Calculated properties

When an ordered monolayer of the phosphonic acid C12H11O3P (R-PO(OH)2 → RPO3H* + H*, R = biphenyl-4-yl, H* on a surface anion) on TiO2(101) (anatase, clean surface) (coverage 5.17 molecules nm⁻², 2 per surface cell) is calculated with rev-vdW-DF2 (remark: not checked against measurements; not every molecule is bonded to the surface; protons moved, so the layer isn't quite the equation's product), the reaction energy per molecule relative to the uncoated surface and gas-phase molecules (negative = favorable) is -1.92 eV and the areal reaction energy ΔE/A (uncoated surface and gas as reference, ΔE < 0 favorable) is -9.9 eV/nm².

When HBr(ads) on clean Ti(0001) (coverage 0.84 per nm², reacted: split into Br (on Ti) and H (on Ti), 1 Br-H bond opened) is calculated with rev-vdW-DF2 (remark: the same calculation in r2SCAN+rVV10 missed its lab check; the program warned about an electronic state; other products may be lower), the reactive adsorption energy E_ads vs. gas-phase adsorbate (more negative = stronger binding) is -4.06 eV.

We ran r²SCAN on a Mo_{i} center in cubic CoSi2 in Fm-3m, #225 and found that its Bader charge on Mo is 0.30 e, its magnetic moment on the Mo atom is 0.0 Bohr magnetons, its trace of the relaxation volume tensor is 13.4 Å^3, its minimum Mo-Si distance is 2.47 Å and its minimum Mo-Co distance is 2.65 Å.

When the (323) twin boundary in C11b-structured WSi2 is calculated with RPBE (remark: not checked against measurements), the interfacial energy of the grain boundary is 1.453 J m⁻².

We ran r2SCAN + Boltzmann transport on fcc Cu(110) roughened by 0.75 monolayer of its own atoms on random lattice sites (mean of 2 samples, 108 Å² surface cell) (remark: this method missed its lab check) and found that its diffuse scattering fraction 1 - p (0 for specular scattering) is 0.270, its surface-scattering contribution to the resistivity–thickness product per surface, thick-film limit, averaged over current directions is 3.55 μΩ cm nm, its Δρ·d per surface, thick-film limit, I ∥ [1-10] is 3.13 μΩ cm nm and its Δρ·d per surface, thick-film limit, I ∥ [001] is 3.97 μΩ cm nm.

When the reaction MoCl5 → MoCl4* + Cl* at a full inhibitor layer of HCOOH (bound by HCOOH → CHO2* + ½ H2; 7.4 per nm²) on clean tungsten (110) surface (1.48 nm² supercell) is calculated with rev-vdW-DF2//r2SCAN+rVV10 (remark: not checked against measurements; the inhibitors move aside, over an unknown barrier), the energy change of reaction from isolated reactants to adsorbed products is -1.07 eV.

We ran r2SCAN+rVV10 on the reaction Si-F + H2 → Si-H + HF of one molecule with one Si-F bond in FSG (SiOF) with 7 at.% F (modeled as Si36F8O68) (scissile bond 1.59 Å, one site picked for a low-lying TS, Si reaction center bound to F (1.59 Å), O (1.61 Å), O (1.61 Å) and O (1.61 Å), departing F bound to 1 Si) (remark: this method missed its lab check on reaction energies; the glass is a bond-switching model) and found that its reaction free energy ΔG (T = 25 °C, p = 1 bar for each gas, byproduct desorbed into the gas) is 1.55 eV, its reaction free energy ΔG (T = 400 °C, p = 1 bar for each gas, byproduct desorbed into the gas) is 1.46 eV and its reaction free energy ΔG (T = 900 °C, p = 1 bar for each gas, byproduct desorbed into the gas) is 1.38 eV.

We ran harmonic transition-state theory on rev-vdW-DF2 on isomerization of the cyclic adsorbate cyclo[CH(O)CHCHCHCHCH]* to ring-opened CHCHCHCHCHCHO* on Rh(111) (remark: this method missed its lab check on barriers) and found that its lg(k_fwd/s⁻¹) at 200 °C is 4.6, its lg(k_fwd/s⁻¹) at 300 °C is 6.2, its lg(k_fwd/s⁻¹) at 400 °C is 7.3 and its log10 of the reverse rate coefficient in s⁻¹ at 300 °C is 4.7.

We ran r2SCAN+rVV10 on one Rh atom on a perfect, vacancy-free 1H-MoSe2 ML sheet (freestanding) (remark: not checked against measurements) and found that its penetration barrier through the sheet from the landing site is 1.99 eV.

We ran HSE06-D3(BJ)//r2SCAN+rVV10 on the reaction [C2H3O2]* + MoO2Cl2 → Cl* + [C2H3O2]MoO2Cl* at a full inhibitor layer of acetic acid (bound by AcOH + OH* → C2H3O2* + H2O; 3.9 per nm²) on amorphous Ta2O5 with 4.7 OH per 100 Å² of surface (1.27 nm² supercell) (remark: not checked against measurements; in the adsorbed product the ligand only bridges to the surface; one patch of a glass that a learned potential made; the reference layer relaxed to a lower form; the slab has a lower form) and found that its energy change of reaction from isolated reactants to adsorbed products is -0.84 eV.

We ran r2SCAN-D4//ωB97X-D3(BJ) on gas-phase ligand exchange between Nb(CH3)3Cl2 and Si2H6 to form NbH(CH3)3Cl and SiH3SiH2Cl (remark: not checked against measurements) and found that its ΔH_rxn at 298 K is 87.7 kJ mol⁻¹.

When the reaction Ta(Cp)* → Ta(cyclo[CCHCHCHCH])* + H* on N-terminated ε-TaN(10-11) is calculated with rev-vdW-DF2 (remark: this method puts whole depositions too far uphill), the reaction energy with each species adsorbed separately is -0.44 eV.

We ran transition-state theory on HSE06-D3(BJ)//r2SCAN+rVV10 on the reaction [C6H5N]H* + Hf(NMe2)4 → [C6H5N]Hf(NMe2)3* + HNMe2 (Hf(NMe2)4 = tetrakis(dimethylamido)hafnium) at a full inhibitor layer of aniline (bound by aniline + OH* → C6H6N* + H2O; 4.2 per nm²) on amorphous HfO2 with 6.7 OH per 100 Å² of surface (lateral cell area 1.19 nm², under 10 Pa of gas) (remark: not checked against measurements; a higher saddle may lie on the way; an unconfirmed saddle; one patch of a glass that a learned potential made; with estimated vibrations) and found that its log10 of net reaction events per site per second at 150 °C, disregarding competing reactions is -20.3, its log10 of net reaction events per site per second at 250 °C, disregarding competing reactions is -17.6 and its log10 of net reaction events per site per second at 350 °C, disregarding competing reactions is -15.8.

We ran HSE06+rVV10 on r2SCAN+rVV10 geometries on one Ir adatom on unsupported graphene with a four-atom hole (a C and its three first neighbours) whose 6 dangling bonds are each passivated by one H (remark: the same calculation in r2SCAN+rVV10 missed its lab check) and found that its relative energy of the permeation transition state (reference: isolated atom) is -1.49 eV and its energy change from an adatom on the pristine sheet to the transition state for crossing the sheet is -0.31 eV.

We ran r²SCAN on an O atom (neighbours Ga at 1.85 Å (which has 5 O), Zn at 1.97 Å (5 O), Zn at 1.98 Å (5 O); 2.31 Å from the defect) with the most spin in its sphere at interstitial H (charge 0; as H on metal; nearest metals Zn at 1.8 Å, Zn at 1.8 Å, Zn at 2.8 Å, Ga at 3.1 Å and Ga at 3.1 Å) in reduced-density amorphous InGaZnO4 (ρ = 5.53 g cm⁻³) (remark: a learned potential made the glass; the structure isn't a minimum in HSE06; this form is never the stable one in HSE06) and found that its s-orbital spin population in the atom's PAW sphere is 0.005 electrons and its on-site p spin magnetisation within the PAW radius is 0.199 electrons.

We ran HSE on Zn hopping between interstitial positions in CuAu-I ordered In0.5Ga0.5As (an ordered alloy, path: the lowest for long-range travel within one plane, charge +2) (remark: a rival form or path lies close; not checked against measurements) and found that its migration volume ΔVm = ∂Em/∂P is -4.2 Å^3, its strain derivative of the migration barrier for biaxial strain in the (001) plane (tensile positive) is 18 meV/%, its (∂Em/∂ε)_min over orientations, uniaxial stress along [100] in the tetragonal setting, tension positive is 6 meV/% and its upper limit over orientations of the change in hopping barrier per unit tensile strain, uniaxially stressed along [100] of the tetragonal cell is 12 meV/%.

We ran B2GP-PLYP-D3(BJ)//ωB97X-D3(BJ) on gaseous GaCl(NEtMe) (name: chloro(ethylmethylamido)gallium) (remark: not checked against measurements) and found that its vertical ionisation energy (VIE) is 8.18 eV, its vertical electron affinity is 1.53 eV, its adiabatic EA is 2.29 eV and its VDE of the anion is 2.86 eV.

We ran RPBE//rev-vdW-DF2 on the reaction RuCp2* → Ru(Cp)* + (Cp)* on Ru(0001) precovered with 3.8 NH per nm² (surface cell area 1.59 nm²) (remark: the saddle is mainly another motion than the bond's breaking) and found that its saddle-point energy with respect to the gaseous reactant is 2.61 eV.

We ran r2SCAN+rVV10 on a cluster of 6 Ta atoms on the clean Ti termination of TiN(111) (most stable structure located, not reacted with the substrate) (remark: this method missed its lab check; a larger cell may hold a lower, longer shape; the slab's magnetism may be an artefact) and found that its E_f/atom, referenced to the bulk metal is 1.02 eV, its E_bind per atom, free-atom reference (positive = stable) is 7.28 eV, its energy required to break up into separate 4- and 2-atom clusters on the surface is 1.79 eV and its energy required to break up into separate 3- and 3-atom clusters on the surface is 1.89 eV.

When EtNH2 adsorbed on fluorinated α-Al2O3(0001), with 15.3 bridging F per nm² (associative (non-dissociative) adsorption at 0.73 nm⁻²) is calculated with HSE06-D3//r2SCAN+rVV10 (remark: not checked against measurements), the electronic adsorption energy ΔE_ads, exothermic negative is -0.33 eV.

When MoO* on the Mo/N-terminated β-Mo2N(001) surface is calculated with r2SCAN+rVV10//rev-vdW-DF2 (remark: the same calculation in rev-vdW-DF2 missed its lab check), the E_form (ref. Mo(s), H2O(g), H2(g)) is 0.46 eV.

We ran ωB97M-V/SMD//B3LYP-D4 with no outer waters on [Ni(C2H6O2)(H2O)4]²⁺(aq) (octahedral, triplet, ligand bound by 2 alcohol OH, protonated at coordinated alcohol O ×2; ligand, in any protonation state: ethylene glycol) and found that its energy of the highest occupied molecular orbital is -11.069 eV, its ε_LUMO (orbital may be diffuse) is 0.415 eV, its solvation free energy (continuum model) is -880.2 kJ mol⁻¹ and its μ about the COM is 5.49 D.

When the reaction SiI* → I* + Si* on Si-terminated TiSi(210) (axes b < c < a) is calculated with harmonic transition-state theory on rev-vdW-DF2 (remark: this method missed its lab check on barriers), the lg(k_fwd/s⁻¹) at 200 °C is 10.7, the lg(k_fwd/s⁻¹) at 300 °C is 11.0, the lg(k_fwd/s⁻¹) at 400 °C is 11.2 and the 300 °C reverse rate constant per site at unit coverages, log10(k/s⁻¹) is 9.0.

We ran r2SCAN on r2SCAN+rVV10 geometries on a B atom (in BH3; bonded to 3 H, and to O and Mo of the surface) of reacted B2H6 (split into B2H5 (on Mo and O) and H (on Mo)) on half-monolayer (2×1) phase of O in triply coordinated sites on Mo(110) (surface coverage 0.89 nm⁻²) (remark: other products may be lower) and found that its ground-state Bader charge of B is 1.92 e, its atoms-in-molecules (AIM) charge on B with the core vacancy present and its charge counted is 0.53 e and its change in adsorbate Bader electron population from the ground state to the core-hole state (overestimates electron transfer) is 0.68.